According to LAK on r2SCAN geometries, an In atom (neighbours O at 2.02, 2.07, 2.11 and 2.17 Å; nearest metal Zn at 3.25 Å; 4.5 Å from the defect) at an O vacancy (charge +1; the missing O was bonded to 1 Ga and 3 Zn; nearest metals Ga at 1.8 Å, Zn at 2.5 Å, Zn at 2.5 Å, Zn at 2.7 Å and Zn at 3.7 Å) in reduced-density amorphous InGaZnO4 (ρ = 5.24 g cm⁻³) (remark: not checked against measurements; a learned potential made the glass; the isotropic part lacks core polarization; this form is never the stable one in HSE06) has an isotropic ¹¹⁵In HFCC of 44.3 MHz, a principal hyperfine parameter Aii of ¹¹⁵In (smallest in magnitude) of 43.0 MHz, a ¹¹⁵In hyperfine interaction along the principal axis of second-strongest coupling of 43.5 MHz and a strongest principal hyperfine coupling to the indium-115 nucleus of 46.3 MHz.